Computed values

According to r2SCAN molecular dynamics, the recoil ejection of SiCl from the surface of dimerized Si0.5Ge0.5(100) (2×1) with one Cl adsorbed on every dimer atom (kick along the outward normal to the group SiCl as a whole, which has 1 Si-Si and 2 Si-Ge bonds to the surface and whose Si lies 2.05 Å below the highest atom, 1.22 nm² cell at 0 K, one trajectory after a recoil of 7.958 eV) has a normal component of the SiCl kinetic energy after 12.23 fs of 6.79 eV, a normal component of the SiCl kinetic energy after 23.89 fs of 4.80 eV, a normal component of the SiCl kinetic energy after 37.22 fs of 3.12 eV, a normal component of the SiCl kinetic energy after 57.04 fs of 2.14 eV, a normal component of the SiCl kinetic energy after 74.9 fs of 1.71 eV and a normal component of the SiCl kinetic energy after 99.19 fs of 1.31 eV. At the r2SCAN molecular dynamics level, the recoil ejection of SiCl from the surface of clean Si(100)-p(2×2) (buckled dimers) + 0.8 HCl/nm² (single trajectory, recoil energy 9.184 eV, whole SiCl group kicked along the outward surface normal, 3 Si–Si bonds to the surface, group's Si atom 1.94 Å below the topmost atom, 1.18 nm² cell, 0 K) shows a normal component of the SiCl kinetic energy after 126.62 fs of 0.57 eV, a normal component of the SiCl kinetic energy after 170.62 fs of 0.29 eV and a normal component of the SiCl kinetic energy after 234.42 fs of 0.14 eV.